DFT results

Ba2O6PbSn [P4/mmm] by GGA-PBEsol -> formation energy -1.98 eV per atom